3C-SiC in F-43m, vanadium (V, which isn't a vacancy) on Si's site, 3C polytype, charge 0, spin 1/2, about D2d symmetry, nucleus: Si with 4 C at 1.89 Å, 4.36 Å from the atom with the most spin, mean of 4 alike
functional: r2SCAN on HSE06 geometries
remark: the isotropic part lacks core polarization
isotropic ²⁹Si hyperfine coupling a: -1.16 MHz
axial ²⁹Si hyperfine coupling b (A∥ = a + 2b): -0.20 MHz

zinc-blende SiGe in F4̄3m, Co incorporated on the Si sublattice, an ordered alloy, charge -1, spin 1, about Cs symmetry, nucleus: Si with 4 Ge at 2.41 to 2.42 Å, 3.85 Å from the atom with the most spin, mean of 2 alike
functional: DD-PBE0 on HSE06 geometries
remark: the isotropic part lacks core polarization
isotropic ²⁹Si hyperfine coupling a: 2.04 MHz
axial ²⁹Si hyperfine coupling b (A∥ = a + 2b): 0.88 MHz

diamond cubic Si in Fd-3m, interstitial Mg, charge +1, spin 1/2, about Td symmetry, nucleus: Si with 4 Si at 2.35 to 2.36 Å, 7.09 Å from the atom with the most spin, mean of 12 alike
functional: r2SCAN on HSE06 geometries
remark: probably depends on the cell's size; sensitive to the k-mesh; the isotropic part lacks core polarization
isotropic ²⁹Si hyperfine coupling a: -2.61 MHz
axial ²⁹Si hyperfine coupling b (A∥ = a + 2b): -0.32 MHz

alpha-quartz SiO2 in P3221, Zr on Si's site next to interstitial F, charge 0, spin 1/2, about C1 symmetry, nucleus: Si with 4 O at 1.60 to 1.62 Å, 4.58 Å from the atom with the most spin
functional: hybrid DFT (HSE06)
remark: the isotropic part lacks core polarization
isotropic ²⁹Si hyperfine coupling a: 0.81 MHz
axial ²⁹Si hyperfine coupling b (A∥ = a + 2b): -0.26 MHz

zircon-type HfSiO₄, Si-on-Hf antisite neighboring a Si-on-Hf antisite, charge +1, spin 1/2, about C1 symmetry, nucleus: Si with 4 O at 1.61 to 1.70 Å, 1.7 Å from the atom with the most spin
functional: r2SCAN on HSE06 geometries
remark: the isotropic part lacks core polarization
isotropic ²⁹Si hyperfine coupling a: 33.2 MHz
axial ²⁹Si hyperfine coupling b (A∥ = a + 2b): -0.89 MHz

beta-Si₃N₄ in P6₃/m, Si-on-N antisite neighboring Hf incorporated on the Si sublattice, charge 0, spin 1/2, on the N site with 3 Si at a mean 1.74 Å, about C1 symmetry, nucleus: Si with 4 N at 1.71 to 1.76 Å, 3.49 Å from the atom with the most spin
functional: PBEsol on HSE06 geometries
remark: the isotropic part lacks core polarization
isotropic ²⁹Si hyperfine coupling a: -12.0 MHz
axial ²⁹Si hyperfine coupling b (A∥ = a + 2b): -0.27 MHz

Si₂N₂O in Cmc2₁, Mn incorporated on the Si sublattice, charge +1, spin 1, about C1 symmetry, nucleus: Si with 1 O at 1.61 Å and 3 N at 1.71 to 1.77 Å, 3.07 Å from the atom with the most spin, mean of 2 alike
functional: r2SCAN on HSE06 geometries
remark: the isotropic part lacks core polarization
isotropic ²⁹Si hyperfine coupling a: -9.77 MHz
axial ²⁹Si hyperfine coupling b (A∥ = a + 2b): -1.17 MHz

wurtzite AlN in P63mc, O on N's site next to Si on Al's site, charge -1, spin 1/2, about Cs symmetry, nucleus: Si with 3 N at 1.83 to 1.96 Å, part of the defect and with the most spin
functional: hybrid DFT (HSE06)
remark: the isotropic part lacks core polarization
isotropic ²⁹Si hyperfine coupling a: 134 MHz
axial ²⁹Si hyperfine coupling b (A∥ = a + 2b): -26.1 MHz